{"compound": "Ta4NbTi", "space_group": "F-43m", "method": "PBEsol", "lowest optical phonon at the zone centre (negative if imaginary) [cm⁻¹]": 68.16}
{"compound": "B3PAsSb", "space_group": "P3m1", "system": "at a pressure of 4 GPa", "method": "PET-MAD-S 1.6 (machine-learned potential)", "lowest optical phonon at the zone centre (negative if imaginary) [cm⁻¹]": 100.4, "mean lattice thermal conductivity at 300 K [W/(m K)]": 216.7, "lattice thermal conductivity across the c axis at 300 K [W/(m K)]": 268.9, "lattice thermal conductivity along the c axis at 300 K [W/(m K)]": 112.3, "mean lattice thermal conductivity at 300 K with a single isotope of each element [W/(m K)]": 252.2}
{"compound": "ZnRu2V", "space_group": "P4/mmm", "system": "uniaxial strain ε = -0.5% along [110]", "method": "r2SCAN", "lowest optical phonon at the zone centre (negative if imaginary) [cm⁻¹]": 83.79}
{"compound": "Mg6SSe2Te3", "space_group": "Pm", "method": "r2SCAN", "lowest optical phonon at the zone centre (negative if imaginary) [cm⁻¹]": 41.31}